DFT results

- NV⁻ center in diamond with Si at the back site: VASP (PBE) D 2692 MHz, A_iso(¹³C, C1) 103 MHz, electron–nuclear dipolar coupling b for the ¹³C nucleus at C1 23.9 MHz
- NV⁻ center in 3C-SiC with three Sn atoms at back sites under (0, 0, −2)% strain: PBE spin-spin tensor D 1458 MHz